| compound | space group | functional | result |
|---|---|---|---|
| Ag₄SnTe₅ | I-4 | r2SCAN+rVV10 | bulk elastic modulus 47 GPa |
| Sc₂Se₃ | Fddd | HSE06 | total magnetic moment per atom 0.00 μB/atom |